DFT results

[BEEF-vdW] cubic NbRuNiAl (space group F-43m), point defect Pd_Ru, substituted fraction x = 1/8: density of states within about 0.4 eV of the Fermi level = 0.919 states/eV per atom
[DFT-r2SCAN] HfNb4C3 (space group P63/mmc), N substituting for C (site 2 of 2), 16.7% N: density of states within about 0.4 eV of the Fermi level = 0.570 states/eV per atom